Computed values

| crystal | functional | remark | result |
|---|---|---|---|
| SrPd2(100) grown on TiSi(110) | r2SCAN+rVV10 | - | work of separation W_sep 2.55 J/m^2; shortest interatomic distance across the interface 2.30 Å; ΔΦ (film relative to the substrate) -0.280 eV |
| Al(100) grown on CoAsS(010) | r2SCAN+rVV10 | this method failed a lab check: work of separation | work of separation W_sep 1.58 J/m^2 |
| CrSb(0001) grown on Ag5SbS4(110) | r2SCAN+rVV10 | this method failed a lab check: work of separation | work of separation W_sep 1.86 J/m^2 |
| Li(110) grown on hexagonal Co(0001), lattice match 2 | r2SCAN+rVV10 | - | work of separation W_sep 2.20 J/m^2; shortest interatomic distance across the interface 2.41 Å; ΔΦ (film relative to the substrate) -1.74 eV |
| I4/mcm Hf2Ge(112) on Pnma LaGaO3(110) | r2SCAN+rVV10 | this method failed a lab check: work of separation | work of separation W_sep 2.98 J/m^2 |
| MoN(10-10) grown on NdHg(110) | r2SCAN+rVV10 | - | work of separation W_sep 3.12 J/m^2; shortest interatomic distance across the interface 2.25 Å; ΔΦ (film relative to the substrate) 1.35 eV |
| AlAs(111)A grown on rhombohedral Al2O3(0001) | r2SCAN+rVV10 | - | work of separation W_sep 1.25 J/m^2; shortest interatomic distance across the interface 1.91 Å; dipole-induced potential shift at the interface 0.665 eV |
| Ti5Si4(001) grown on Ba2SnO4(001) | r2SCAN+rVV10 | this method failed a lab check: work of separation | work of separation W_sep 1.65 J/m^2 |
| CaSe(100) grown on BaSnO3(100), lattice match 2 | r2SCAN+rVV10 | - | work of separation W_sep 0.841 J/m^2; shortest interatomic distance across the interface 2.39 Å; dipole-induced potential shift at the interface -0.441 eV |
| P63/mmc K3Bi(0001) on F-43m SiC(111)B | r2SCAN+rVV10 | - | work of separation W_sep 1.70 J/m^2; shortest interatomic distance across the interface 2.76 Å; dipole-induced potential shift at the interface -3.22 eV |
| Pm-3m ZrRh3(110) on R-3m KPrO2(10-14) | r2SCAN+rVV10 | this method failed a lab check: work of separation | work of separation W_sep 1.71 J/m^2 |
| SmRh(110) grown on Te2O5(10-1), lattice match 3 | r2SCAN+rVV10 | this method failed a lab check: work of separation | work of separation W_sep 4.10 J/m^2 |
| TiS3(10-1) grown on CuAlS2(101) | r2SCAN+rVV10 | - | work of separation W_sep 0.394 J/m^2; shortest interatomic distance across the interface 2.22 Å; dipole-induced potential shift at the interface -0.307 eV |
| TaSi2(0001) grown on Pt(111) | r2SCAN+rVV10 | - | work of separation W_sep 5.43 J/m^2; shortest interatomic distance across the interface 2.33 Å; ΔΦ (film relative to the substrate) -1.55 eV |
| HfS2(0001) grown on AlN(10-10), lattice match 3 | r2SCAN+rVV10 | - | work of separation W_sep 0.470 J/m^2; shortest interatomic distance across the interface 2.55 Å; dipole-induced potential shift at the interface -0.0911 eV |
| P63/mmc Mg(10-11) on Pnma Ni2Si(001) | r2SCAN+rVV10 | - | work of separation W_sep 3.18 J/m^2; shortest interatomic distance across the interface 2.52 Å; ΔΦ (film relative to the substrate) -0.822 eV |
| P2/c Lu2WO6(100) on P63mc GaN(11-20) | r2SCAN+rVV10 | - | work of separation W_sep 1.25 J/m^2; shortest interatomic distance across the interface 1.88 Å; dipole-induced potential shift at the interface -1.31 eV |
| Ba2Nb5O9(001) grown on FeAl6(100) | r2SCAN+rVV10 | - | work of separation W_sep 1.74 J/m^2; shortest interatomic distance across the interface 1.85 Å; ΔΦ (film relative to the substrate) -0.573 eV |
| R3m GeTe(11-20) on I-42d CuGaSe2(101) | r2SCAN+rVV10 | - | work of separation W_sep 0.557 J/m^2; shortest interatomic distance across the interface 2.37 Å; dipole-induced potential shift at the interface -0.0190 eV |
| Pbam PbZrO3(001) on P-4m2 AlGaAs2(100) [zincblende (110)] | r2SCAN+rVV10 | - | work of separation W_sep 1.25 J/m^2; shortest interatomic distance across the interface 1.78 Å; dipole-induced potential shift at the interface -2.16 eV |
| BiF3(100) grown on cubic GeTe(111) | r2SCAN+rVV10 | - | work of separation W_sep 0.461 J/m^2; shortest interatomic distance across the interface 2.32 Å; dipole-induced potential shift at the interface -0.615 eV |
| Ag(110) grown on Bi2In4S9(101), lattice match 4 | r2SCAN+rVV10 | this method failed a lab check: work of separation | work of separation W_sep 0.754 J/m^2 |
| HoMg(111) grown on hexagonal MoTe2(0001) | r2SCAN+rVV10 | this method failed a lab check: work of separation | work of separation W_sep 1.08 J/m^2 |
| 4H SiC(11-20) grown on BiOF(001) | r2SCAN+rVV10 | - | work of separation W_sep 1.80 J/m^2; shortest interatomic distance across the interface 1.73 Å; dipole-induced potential shift at the interface 1.78 eV |
| HfTe3(001) grown on Au(100) | r2SCAN+rVV10 | - | work of separation W_sep 1.06 J/m^2; shortest interatomic distance across the interface 2.75 Å; ΔΦ (film relative to the substrate) -0.320 eV |
| Nb3Sn(111) grown on cubic HfO2(111) | r2SCAN+rVV10 | this method failed a lab check: work of separation | work of separation W_sep 1.93 J/m^2 |
| Immm RbO(011) on P42/mnm TiO2(100) | r2SCAN+rVV10 | - | work of separation W_sep 0.588 J/m^2; shortest interatomic distance across the interface 2.77 Å; dipole-induced potential shift at the interface -3.70 eV |
| Cu2SnTe3(121) grown on Ru(0001), lattice match 2 | r2SCAN+rVV10 | - | work of separation W_sep 2.45 J/m^2; shortest interatomic distance across the interface 2.54 Å; ΔΦ (film relative to the substrate) -0.254 eV |
| Cmcm ScGe2(010) on Fm-3m SrS(100) | r2SCAN+rVV10 | this method failed a lab check: work of separation | work of separation W_sep 0.719 J/m^2 |
| Cu(111) grown on GaSe(0001) (P63/mmc) | r2SCAN+rVV10 | this method failed a lab check: work of separation | work of separation W_sep 0.643 J/m^2 |
| HfIr3(111) grown on YIr2(111) | r2SCAN+rVV10 | - | work of separation W_sep 4.75 J/m^2; shortest interatomic distance across the interface 2.60 Å; ΔΦ (film relative to the substrate) 1.49 eV |
| TmNiSb(110) grown on ZrCoBi(110) | r2SCAN+rVV10 | - | work of separation W_sep 3.50 J/m^2; shortest interatomic distance across the interface 2.60 Å; dipole-induced potential shift at the interface -0.0688 eV |